## NiPdAu2 (P4/mmm)
r²SCAN results
volume-normalised absorption cross-section of a small spherical particle in water over 400–700 nm: 19 μm²/μm³
volume-normalised absorption cross-section of a small spherical particle in water over 700–1350 nm: 3.7 μm²/μm³

## YNiRuP2 (I-4m2)
r²SCAN results
Y-4d N(EF) per eV per Y atom: 0.53
Ni-3d N(EF) per eV per Ni atom: 0.57
Ru-4d N(EF) per eV per Ru atom: 0.87
P-3p N(EF) per eV per P atom: 0.25

## Ca5In2Ge (I4/mcm)
r²SCAN results
electronic density of states at the Fermi level N(EF): 0.65 per eV per atom

## Hf4CoNiP2 (Pm)
r²SCAN results
logarithmic volume derivative of the magnetic moment: 9.75
bulk modulus: 169 GPa

## Sr2GaSnP (P21/m)
r2SCAN+rVV10 results
shear modulus μ: 23.3 GPa
Young's modulus of elasticity: 57.9 GPa
Poisson's ratio (μ): 0.24
crystal density: 4.34 g cm⁻³
bulk modulus: 36.2 GPa
universal anisotropy index (5G_V/GR + KV/KR − 6): 0.52

## Sr2IrPtIn4 (Amm2)
r²SCAN results
interband imaginary permittivity ε″ at 0.5 eV: 53
interband imaginary permittivity ε″ at 0.75 eV: 37
interband imaginary permittivity ε″ at 1 eV: 24
interband imaginary permittivity ε″ at 1.25 eV: 20
interband imaginary permittivity ε″ at 1.5 eV: 21
interband imaginary permittivity ε″ at 2 eV: 12

## AgVICl6 (P1)
r2SCAN+rVV10 results
electron effective mass m*: 12.00 m0

## Y2Zn2GeSi (Pmmn)
r²SCAN results
mean imaginary part of the interband dielectric function from 800 to 2500 nm: 8.0

## Cs2RbUCl6 (Pmmn)
r2SCAN+U results
opposite-spin valence band edge below the VBM: 3.43 eV
CBM offset between the two spin channels: 0.04 eV

## YRu2 (Fd-3m)
r²SCAN results
mean atomic spin moment of ruthenium including its induced spin density: 0.16 μ_B

## RbH2PO2 (Pnma)
HSE06 results
calculated smallest direct band-gap energy Eg,dir: 6.83 eV
bandgap calculated with spin–orbit coupling (SOC): 6.78 eV

## sternbergite (AgFe2S3) (Cmce)
r²SCAN results
a-axis hole effective mass: 2.8 m0
hole effective mass along c: 3.9 m0
mh* (∥ b): 7.5 m0